Q: What does LDA give for KRbS$_5$ (Cm) (external pressure of 1.5 GPa)?
A: The volume is 24.2 Å³/atom.

Q: What does HSE give for Ga$_2$Al$_2$NbZr (Imm2)?
A: The volume is 16.3 Å³/atom.